Computed values

DFT (PBEsol) gives the Cl-doped Σ17(530)[001] symmetric tilt grain boundary in bcc W (1.14 solute atoms per nm²) (remark: the same calculation in r2SCAN missed its lab check) an E_seg at the most stable site (reference: most stable site in bulk W, negative = bound) of -2.35 eV.